First-principles data

Calculations on AlAu3La4 [Pmm2] with r²SCAN yield a B0 of 62 GPa.
With r2SCAN+U, we obtain for CrP3O9 [C2/c] a B0 of 74 GPa.
Calculations on ScCuSrTe2S [Cmcm] with r²SCAN yield a B0 of 53 GPa.
Calculations on NbCu3SeS3 [R3m] with r²SCAN yield a B0 of 42 GPa.
Calculations on SnMnSb [Fmmm] with r²SCAN yield a B0 of 59 GPa.
Calculations on CoZr6Si2 [P-62m] with r²SCAN yield a B0 of 126 GPa.
Calculations on C16H23N3O6 [P1] with r2SCAN+rVV10 yield a B0 of 14 GPa.
With r²SCAN, we obtain for Sc2GaTe [Cmcm] a B0 of 68 GPa.
Calculations on Co2Ca2As2N [C2/m] with r²SCAN yield a B0 of 73 GPa.
With r²SCAN, we obtain for K2O2 [Cmce] a B0 of 37 GPa.
With r2SCAN+rVV10, we obtain for Sr2SnO8H8 [P2_1/c] a B0 of 58 GPa.
Calculations on TiMn2Sb [Fm-3m] with r²SCAN yield a B0 of 100 GPa.